Simulation summary

The initial uptake of (2,4-dimethylpentadienyl)(ethylcyclopentadienyl)ruthenium after the inhibitor acetylacetone (enol) (100 Pa; a full layer wherever it stays) on clean TiN(100) slab versus an a-Si3N4 slab with mixed termination (4.3 NH2 + 4.3 NH per nm²) (precursor pressure of 10 Pa) was studied in transition-state theory on r2SCAN+rVV10 (no better than guessing on published processes) (remark: this method missed its lab check on sticking probabilities; first steps on ideal surfaces, not a film's selectivity; one patch of a glass that a learned potential made; the slab has a lower form; this approach missed its lab check on selectivity; uptake on Si3N4 may be too low; uptake on TiN(100) is rough), where its log10 of the uptake rate on TiN(100) over that on Si3N4 (250 °C) equals -36.3 and its log10 of the uptake rate on TiN(100) over that on Si3N4 (350 °C) equals -31.4.